First-principles data

Q: What does vdW-DF give for the (110) surface of rock-salt SrS (space group Fm-3m) (4.2 Å film)?
A: The ionization energy is 4.34 eV.

Task: estimate the vdW-DF-cx result for a (100)-oriented orthorhombic BaBiCdPSr surface (space group Cmc2_1) (4.6 Å film).
Answer: ionization energy 2.88 eV

Task: estimate the HSE06 result for the (100) surface of AgZnVO4 (space group I-4) (10.1 Å film).
Answer: ionization energy 7.95 eV

Q: What does HSEsol give for a (010)-oriented monoclinic Ba2Cu2Se5Th surface (space group C2/m) (8.4 Å film)?
A: The ionization energy is 4.82 eV.

Task: estimate the HSE06 result for an isolated sheet of MoS3SeW (remark: doubtful).
Answer: ionization energy 6.29 eV

Q: What does GAM give for a sheet of Sn2WMo2S10 (space group Cm) (2 layers)?
A: The ionization energy is 5.62 eV.

Q: What does HSE06 give for a neutral missing selenium atom in a sheet of SbSe3Si (30-atom cell)?
A: The ionization energy is 5.65 eV.

Q: What does TASK give for the (010) surface of Ca2MgSbBi (space group Cmc21) (8.7 Å film)?
A: The ionization energy is 3.09 eV.

Q: What does LDA give for the (110) surface of GeSi3 (space group I-42d) (11.6 Å film, hydrogen-capped)?
A: The ionization energy is 4.67 eV.

Task: estimate the PBEsol result for a (010)-oriented orthorhombic CaMg2S3 surface (space group Immm) (13.5 Å film).
Answer: ionization energy 5.21 eV

Task: estimate the PBEsol result for a (110)-oriented orthorhombic ordered Cd0.5Zn0.5Te surface (space group Pmc2_1) (11.5 Å film).
Answer: ionization energy 5.23 eV

Q: What does PBEsol give for the (100) surface of ZnIn2SnSb4 (space group I-42m) (9.6 Å film)?
A: The ionization energy is 4.78 eV.

Task: estimate the LDA result for a (11-20)-oriented rhombohedral cadmium sulphide surface (space group R3m) (4.1 Å film).
Answer: ionization energy 6.24 eV
Experiment gives CdS (phase not stated) an ionisation energy of 7.26 eV (photothreshold).

Q: What does vdW-DF-C09 give for a neutral selenium antisite on the tellurium site (next to 2 Mo and 1 W) in a sheet of Mo2Se3Te3W (27-atom cell) (remark: doubtful)?
A: The ionization energy is 5.10 eV.

Task: estimate the r2SCAN result for the (11-20) surface of La2NiZnO6 (space group R-3) (8.2 Å film).
Answer: ionization energy 6.31 eV

Task: estimate the HSE06 result for a (100)-oriented orthorhombic Cd2MgS2Se surface (space group Imm2) (10.4 Å film).
Answer: ionization energy 6.64 eV

Task: estimate the r2SCAN result for a (11-20)-oriented trigonal BiCl6CoRb surface (space group P312) (6.7 Å film).
Answer: ionization energy 6.53 eV

Q: What does HSE06 give for Nb substituting for Zr in a sheet of ZrTiI4 (1 in 6) (remark: doubtful)?
A: The ionization energy is 4.37 eV.

Task: estimate the HSE06 result for the (100) surface of InAl4Sb5 (space group I-4) (9.8 Å film).
Answer: ionization energy 4.94 eV

Q: What does LDA give for a (010)-oriented monoclinic MoN3Y surface (space group P2_1/m) (3.6 Å film)?
A: The ionization energy is 4.42 eV.

Q: What does r2SCAN give for the (010) surface of SrTlO2Br (space group P21/m) (4.4 Å film)?
A: The ionization energy is 6.04 eV.

Task: estimate the rVV10 result for an isolated sheet of trigonal S5TeZr3 (space group P31m) (1 layer).
Answer: ionization energy 6.04 eV

Task: estimate the r²SCAN+rVV10 result for a (010)-oriented monoclinic cobalt phosphosulfide surface (space group P2_1/c) (13.4 Å film).
Answer: ionization energy 5.15 eV

Task: estimate the PBEsol result for a (111)-oriented K2PtCl6-type potassium hexachlorotitanate surface (22.5 Å film).
Answer: ionization energy 6.70 eV